## Ni2TeS2 (P3)
r2SCAN+rVV10 results
cell volume per atom: 17.3 Å^3/atom

## Mo2MgCN2 (R-3m)
DFT (r2SCAN) results
shear modulus: 189 GPa
Young modulus: 467 GPa

## GaFe3O6 (Pna21)
DFT (r2SCAN) results
K_0: 188 GPa

## In4NiC2 (C2/m)
r2SCAN+rVV10 results
magnetization M: 0.00 Bohr magnetons per atom